First-principles data

| Crystal | Symmetry | System | Theory | Remark | Result |
|---|---|---|---|---|---|
| Ag5Al4 | I4/mmm, no. 139 | neutral Ag vacancy (next to 6 Ag and 6 Al), 27-atom cell, Al-rich growth conditions | PBEsol | - | formation energy 0.59 eV |
| Fr4OCl2 | - | slab cut parallel to the (100) plane, ~14 Å thick, indexed on the ordered crystal's axes, outermost Fr replaced by Rb | HISS+SOC | - | ionization potential 3.12 eV |
| Pb4SnSTe4(010) | Cm, no. 8 | d_slab = 9.1 Å | HSE06 | - | calculated band gap 1.29 eV |
| In2AlSb3 | Cmc21 | - | PBEsol | - | density of states within about 0.4 eV of the Fermi level 0.350 states/eV per atom |
| MgHgSn2P4 | I-4, no. 82 | Bi atom occupying a Sn lattice site (site 2 of 2), 1 out of 8 | TM | - | calculated widest gap near the Fermi level 0.267 eV; calculated gap between filled and empty levels 0.000 eV |
| ScSeCl | Pmmn, no. 59 | two-dimensional (2D) nanosheet, 1 layer thick | LDA | - | electron affinity 4.68 eV |
| orthorhombic perovskite SmScO3(100) | - | d_slab = 5.7 Å | PBEsol | - | largest spin moment on one atom 4.949 μB |
| Ti4CrN4 | I4/m, no. 87 | - | PBEsol+DMFT | - | largest lasting moment of a d shell in the paramagnet 0.904 μB; largest instantaneous moment of a d shell 2.156 μB; mass enhancement of the quasiparticles 1.619 |
| BaRh2F12 | P-1, no. 2 | Cl atom occupying a F lattice site (site 2 of 6), 1 out of 24 | rVV10 | - | net spin moment of the cell 8 μB; largest spin moment on one atom 0.980 μB |
| Zr3Ti3GeSi2 | P-62m, no. 189 | - | MS-B86bl | - | density of states within about 0.4 eV of the Fermi level 0.704 states/eV per atom |
| Sr3PtGa3Ge2 | P31m, no. 157 | neutral Ge vacancy, 27-site supercell | r2SCAN+rVV10 | - | density of states within about 0.4 eV of the Fermi level 0.347 states/eV per atom |
| TaNb2VN4 | Pmm2, no. 25 | Ti atom occupying a Ta lattice site, 1 out of 4 | vdW-DF-cx | doubtful: it includes the strain energy of another functional's geometry | substitution energy -0.60 eV |
| HfZr2TaSe8 | C2/m, no. 12 | Cl atom occupying a Se lattice site (site 4 of 4), 1 out of 16 | LDA | - | density of states within about 0.4 eV of the Fermi level 0.390 states/eV per atom |
| Sc3BiS6 | P21/m | (010) surface, 5.6 Å film | r²SCAN | - | electron affinity 4.44 eV |
| 1T-PdS2 | - | - | rVV10 | - | density of states within about 0.4 eV of the Fermi level 0.350 states/eV per atom |
| InBi | P4/nmm, no. 129 | Te atom occupying an In lattice site, 1 out of 16 | r2SCAN+rVV10 | doubtful | substitution energy 0.68 eV |
| InGa3N2As2(11-20) | P3m1, no. 156 | d_slab = 5.4 Å | HSE06 | - | electron affinity 4.18 eV |
| Pd5AuAl6 | P2/m, no. 10 | neutral Al vacancy (next to 6 Al, 2 Au and 6 Pd), 24-site supercell | SCAN | - | density of states within about 0.4 eV of the Fermi level 0.313 states/eV per atom |
| Y2Fe2CSn2 | C2/m | (010) surface, 8.1 Å film | PBEsol | - | density of states within about 0.2 eV of the Fermi level 0.805 states/eV per atom; spin polarisation near the Fermi level -13.08 %; largest spin moment on one atom 1.373 μB |
| CoPd | - | slab cut parallel to the (0001) plane, roughly 8 Å in thickness, corresponding to a {111} face of the cubic parent | PBEsol | - | magnetic moment 1.04 μB/atom |
| Ti8C5 | R-3m, no. 166 | Pt atom occupying a Ti lattice site (3-fold site), 1 out of 16 | PET-OMat-S (machine-learned potential) | - | substitution energy 0.89 eV |
| Mg3La3AuIn2(10-10) | P-62m, no. 189 | d_slab = 19.9 Å | HSE03 | - | work function 2.93 eV |
| Zn2SnSiP4 | I-4, no. 82 | - | optB86b-vdW | - | calculated widest gap near the Fermi level 1.222 eV; calculated gap between filled and empty levels 1.222 eV |
| Co3Pt(100) | I4/mmm, no. 139 | d_slab = 7.2 Å | HSE06 | - | calculated band gap 0.00 eV |
| InGaAl3Sb5(11-20) | R3m, no. 160 | d_slab = 6.6 Å | HISS | - | electron affinity 4.62 eV |
| Sc6Pd5In | C2/m, no. 12 | neutral Pd vacancy (site 1 of 3), 24-site supercell | HSE03 | - | density of states within about 0.4 eV of the Fermi level 0.566 states/eV per atom |
| SrY2S3 | P-3m1, no. 164 | Se atom occupying a S lattice site (next to 6 Y), 1 out of 12 | HSE12s | - | density of states within about 0.4 eV of the Fermi level 0.278 states/eV per atom |
| PdBiS | P213, no. 198 | Cl atom occupying a S lattice site, 1 out of 8 | r2SCAN+SOC | - | density of states within about 0.4 eV of the Fermi level 0.362 states/eV per atom |
| SrCaMgPAs | Cmc21, no. 36 | - | r²SCAN | - | lattice constant a 4.313 Å; lattice constant b 16.66 Å; lattice constant c 7.221 Å |
| LaSbO4(001) | C2/c, no. 15 | d_slab = 6.1 Å | HISS | - | calculated band gap 4.59 eV |
| Nb4Mn4Ni4Al3Ga | P-43m, no. 215 | - | r2SCAN-L | - | density of states within about 0.4 eV of the Fermi level 0.796 states/eV per atom |
| La6Ir2CoAu | R3, no. 146 | Ag atom occupying an Ir lattice site (next to 1 Au and 6 La), 1 out of 6 | HSE06 | - | density of states within about 0.4 eV of the Fermi level 0.716 states/eV per atom |